Q: What does r²SCAN give for interstitial H in amorphous InGaZnO4 of low density (4.75 g/cm³) (charge 0, with H bonded to In at 2.30 Å, and 2.24 Å from the nearest O) (remark: a learned potential made the glass)?
A: The Bader charge of H is -0.08 e.